First-principles data

When the neutral P<sub>In</sub> defect in Al<sub>2</sub>GaInP<sub>4</sub> (P222<sub>1</sub>, #17) (32-atom host supercell, chemical potentials taken from the elemental phases) is calculated with DFT (r2SCAN), the formation enthalpy is 2.72 eV. We ran DFT (PBEsol) on the neutral Va<sub>Na</sub> defect in BiNaO<sub>6</sub>Ti<sub>2</sub> (R3, #146) (40-atom host supercell, chemical potentials taken from the elemental phases) and found that its formation enthalpy is 4.41 eV. When a neutral Y-on-Pd antisite in YPdAs2 (C2/m) (32-atom cell, from the pure elements) is calculated with DFT (PBEsol) (remark: doubtful: it relaxed to a cell whose proportions differ from the given one's by over 8%), the formation enthalpy is -0.77 eV. When the neutral Va<sub>As</sub> defect (site 1 of 2) in As<sub>5</sub>Ga<sub>6</sub>Sb (P31m, #157) (36-atom host supercell, chemical potentials taken from the elemental phases) is calculated with DFT-LDA (remark: doubtful: it includes the strain energy of another functional's geometry), the formation enthalpy is 2.84 eV.